intermetallic CoAl$_2$ (Fm$\bar{3}$m)
functional: r²SCAN, from the Fermi surface
mean plasma frequency: 6.55 eV

promethium cadmium fluoride PmCd$_2$F$_7$ (I4/m)
functional: r²SCAN+rVV10
remark: 4f moments left out
magnetic moment: 0.00 μB/atom

Ni3Sn2 (Pnma)
functional: DFT (r2SCAN)
magnetic moment: 0.00 μB/atom

Hf2Co2SnTe (P-4m2)
functional: r²SCAN+rVV10
density: 11.02 g/cm³
energy above competing phases: 6 meV/atom
cohesive energy: 5.48 eV/atom

lanthanum nickel palladium phosphide LaNiPdP$_2$ (P4/nmm)
functional: DFT (r2SCAN)
bulk modulus: 136 GPa

WMoSi4 (P4/mmm)
functional: DFT (r2SCAN)
magnetic moment: 0.00 μB/atom

KNaBa$_5$Sc$_4$Sn$_4$ (I4mm)
functional: r²SCAN+rVV10
volume: 38.3 Å³/atom

aluminium phosphide (R$\bar{3}$)
functional: DFT (r2SCAN)
volume: 23.3 Å³/atom

Nd2Rh2Al (Cmce)
functional: DFT (r2SCAN)
remark: 4f moments left out
magnetic moment: 0.00 μB/atom

magnesium mercury zinc telluride MgHg$_2$ZnTe$_4$ (I$\bar{4}$2m), face: (0 0 1)
functional: r²SCAN+rVV10
share of the equilibrium shape on {001}: 21 %

Ta3In2C2 (P-3m1)
functional: DFT (r2SCAN)
bulk modulus: 170 GPa

CdSiN$_2$ (Pna2$_1$)
functional: HSE06+D3
calculated least direct gap: 3.54 eV
calculated band gap with spin-orbit coupling: 3.00 eV
density: 6.07 g/cm³
energy above competing phases: 47 meV/atom

LiMgZnAlS4 (I-4), (101) surface
functional: DFT (r2SCAN)
surface energy: 0.67 J/m2

LaDyAl2O6 (Pmn21)
functional: DFT (r2SCAN)
formation energy: -3.62 eV/atom

MgGeP2 (I-42d), (103) surface
functional: DFT (r2SCAN)
surface energy: 0.89 J/m2

Ba2IrNbO6 (Fm-3m)
functional: HSE06 with spin-orbit coupling
band gap with spin-orbit coupling in HSE06: 2.80 eV
spin splitting at the valence edge in HSE06: 0.000 meV
linear coefficient of the valence edge's spin splitting in HSE06: 0.00 eV Å
share of Rashba's pattern in the valence edge's spins in HSE06: 0.00 %
spin splitting at the conduction edge in HSE06: 0.000 meV
linear coefficient of the conduction edge's spin splitting in HSE06: 0.00 eV Å